Simulation summary

With transition-state theory on optB88-vdW//r2SCAN+rVV10, we obtain for the reaction Ru(tmm)(CO)3 → Ru(tmm)(CO)2* + CO (Ru(tmm)(CO)3 = tricarbonyl(trimethylenemethane)ruthenium) on monoclinic HfO2(001) (aminated, bridging NH2: 3.8 nm⁻², bridging OH: 3.8 nm⁻²) (supercell area 1.06 nm², p_gas = 10 Pa) (remark: r2SCAN+rVV10 missed its lab check on sticking probabilities; a lower path may exist; a lower, reacted state exists; the slab has a lower form) a Arrhenius activation energy of the reaction from the adsorbed state (250 °C) of 1.57 eV, a log10 of the rate constant of the reaction from the adsorbed state in s⁻¹ (250 °C) of -1.4, a log10 of the reverse rate constant in s⁻¹ (250 °C) of 9.5 and a log10 of the reaction probability per collision (250 °C) of -13.1.